monolayer MoSSe (Se side down) on Pd(100)
functional: r²SCAN+rVV10 with HSE06 band edges
remark: this method failed a lab check: a barrier's change between two contacts, against spectra
electron barrier: 1.135 eV
hole barrier: 0.812 eV

hexagonal MoTe2(0001) grown on tetragonal CuGaS2(101)
functional: r²SCAN+rVV10 with HSE06 band edges
valence offset (film less substrate): 0.11 eV
conduction offset (film less substrate): -0.87 eV